Computed values

reaction Ru(CH2CHCHCH2)(PhEt)* + O* → Ru(PhEt)* + CH2CHCHCH2O* on Ru(0001), PhEt: ethylbenzene | RPBE//rev-vdW-DF2 (remark: only an estimate, as no saddle converged) | activation energy E_a (reference: reactants adsorbed separately): 2.14 eV
surface step CH2CHC(C)O* + O* → CHCHC(C)O* + OH* on the (321) face of molybdenum | optB88-vdW//rev-vdW-DF2 (remark: the same calculation in rev-vdW-DF2 missed its lab check) | activation energy E_a (reference: reactants adsorbed separately): 1.35 eV
the reaction Ir(CH2CHCH2)3* + O* → Ir(CH2CHCH2)2(CH2CHCH)* + OH* on Ir(211) | optB88-vdW//rev-vdW-DF2 (remark: the same calculation in rev-vdW-DF2 missed its lab check) | activation energy E_a (reference: reactants adsorbed separately): 1.89 eV
reaction W(N(CH3)2)* + O* → W(CH3NCH2)* + OH* on W(110) | rev-vdW-DF2 (remark: this method missed its lab check) | activation energy E_a (reference: reactants adsorbed separately): 1.68 eV
the reaction OCHC(O)O* + O* → OC(O)CO* + OH* on Cu(111) | rev-vdW-DF2 (remark: this method missed its lab check) | activation energy E_a (reference: reactants adsorbed separately): 0.70 eV
surface reaction TiF4_ads + Al_ads → TiF3_ads + AlF_ads on Al-terminated Al3Ti(110) | RPBE//rev-vdW-DF2 (remark: the saddle is only one stage's, and another may be higher; DFT didn't follow the whole path) | activation energy E_a (reference: reactants adsorbed separately): 0.87 eV
reaction Rh(EtCp)(chd)* + O* → Rh(EtCp)* + cyclo[CH(O)CH2CH2CHCHCH]* on Rh(111), chd: 1,3-cyclohexadiene | RPBE//rev-vdW-DF2 (remark: the path may rise further; only an estimate, as no saddle converged) | activation energy E_a (reference: reactants adsorbed separately): 1.26 eV
the reaction WOCl4* + Si* → WOCl3* + SiCl* on Si-terminated tetragonal WSi2(112) | RPBE//rev-vdW-DF2 (remark: the saddle has no imaginary mode on a rigid slab; the barrier may be far too high, as the path may not begin at the reactant's lowest pose) | activation energy E_a (reference: reactants adsorbed separately): 0.60 eV
the reaction Ti(CH3)(NH2)Cl3* + H* → Ti(NH2)Cl3* + CH4* on N/Ti-terminated TiN(100) | r²SCAN+rVV10//rev-vdW-DF2 (remark: the same calculation in rev-vdW-DF2 missed its lab check) | activation energy E_a (reference: reactants adsorbed separately): 1.39 eV
reaction NH3* + Cl* → NH2* + HCl* on Si-terminated ZrSi2(021) (axes c < a < b) | rev-vdW-DF2 (remark: this method missed its lab check) | activation energy E_a (reference: reactants adsorbed separately): 1.26 eV
Me-amd* + N2H4* → HMe-amd* + NH2NH* on the Ni(111) surface, HMe-amd: N,N'-dimethylacetamidine, Me-amd: N,N'-dimethylacetamidinate | rev-vdW-DF2 (remark: this method missed its lab check) | activation energy E_a (reference: reactants adsorbed separately): 0.61 eV
reaction Co(Me-amd)2* + H* → Co(Me-amd)* + HMe-amd* on Co/Si-terminated CoSi(100), HMe-amd: N,N'-dimethylacetamidine, Me-amd: N,N'-dimethylacetamidinate | RPBE//rev-vdW-DF2 (remark: the barrier may be too low, as DFT didn't follow the whole path; the barrier may be far too high, as the path may not begin at the reactant's lowest pose) | activation energy E_a (reference: reactants adsorbed separately): 1.24 eV
elementary step SiH4(ads) + F(ads) → SiH3(ads) + HF(ads) on C54-TiSi2(111) with Si termination | rev-vdW-DF2 (remark: this method missed its lab check; a pose with a barely broken bond is lower; the barrier may be far too high, as the path may not begin at the reactant's lowest pose) | activation energy E_a (reference: reactants adsorbed separately): 1.38 eV
the reaction MoF5* + H* → MoF4* + HF* on Si-terminated tetragonal MoSi2(112) | r²SCAN+rVV10//rev-vdW-DF2 (remark: the same calculation in rev-vdW-DF2 missed its lab check; only an estimate, as no saddle converged; further bonds break past the saddle) | activation energy E_a (reference: reactants adsorbed separately): 1.99 eV
Al(N(CH3)2)2* + TiI4* → Al(N(CH3)2)2I* + TiI3* on the Al-terminated γ-TiAl(110) surface | optB88-vdW//rev-vdW-DF2 (remark: the same calculation in rev-vdW-DF2 missed its lab check; an adsorbed state has a lower form, perhaps behind a barrier; the program warned about an electronic state; close to its periodic image, so may depend on the cell's size; a lower minimum lies just before the saddle; the top lies below the separated reactants or products) | activation energy E_a (reference: reactants adsorbed separately): -1.22 eV
reaction CoCp(CO)2* + H* → Co(CO)2* + CpH* on Si-terminated CoSi2(111) | r²SCAN+rVV10//rev-vdW-DF2 (remark: the same calculation in rev-vdW-DF2 missed its lab check; DFT didn't follow the whole path) | activation energy E_a (reference: reactants adsorbed separately): 1.57 eV